{"compound": "baddeleyite-type HfO2", "system": "Na_Hf, charge -2, spin 1/2, about C1 symmetry, nucleus: Hf with 7 O at 2.05 to 2.23 Å, 3.16 Å from the atom with the most spin", "method": "HSE06", "remark": "this charge is never the stable one; the isotropic part lacks core polarization", "principal ¹⁷⁷Hf hyperfine value (smallest in size) [MHz]": -4.40, "principal ¹⁷⁷Hf hyperfine value (middle in size) [MHz]": -4.43, "principal ¹⁷⁷Hf hyperfine value (largest in size) [MHz]": -4.95}